Calculated properties

formula & space group & method & single-crystal elastic constant C44 [GPa] & VRH Poisson's ratio & speed of sound (longitudinal, polycrystalline) [km/s] & transverse elastic wave velocity in the polycrystal [km/s] & elastic Debye temperature θ$_D$ [K] \\
\hline
Ba3ZrNb2O9 & P4/mmm & MACE-MPA-0 (machine-learned potential) & 61.85 & 0.289 & 6.372 & 3.470 & 470.6 \\
CdHgSTe & P3m1 & PBE & 10.42 & 0.360 & 2.999 & 1.403 & 148.3 \\